Computed values

LAK on r²SCAN geometries predicts that an In atom (bonded to 5 O; 2.94 Å from the defect) at interstitial H (charge +1; as a hydroxyl; nearest metals Zn at 2.2 Å, Zn at 2.4 Å, Zn at 2.7 Å, In at 2.7 Å and In at 2.9 Å) in amorphous InGaZnO4 (remark: such values missed their lab check, which had only other elements; a learned potential made the glass; the sign means little, as η is near 1) has a quadrupole coupling C_Q of ¹¹⁵In of 217 MHz.